We ran DFT-PBEsol on a neutral vacancy on the Al sublattice (site 2 of 2) in Al2N8Sn3Zn3 [P-4] (32 atoms per supercell, pure elements as reference) (remark: doubtful: the cell, or its vacuum, may be too small for this result) and found that its formation enthalpy is 7.9 eV.